Computed values

compound, case, functional, shortest distance from the molecule's N to the surface's H [Å], net Bader charge of the adsorbed molecule [e]
"SiO₂(101) (α-cristobalite, 4.9 single SiOH/nm²)", "(dimethylamino)trimethylsilane adsorbed, lateral cell area: 1.63 nm²", r2SCAN+rVV10, 1.57, 0.11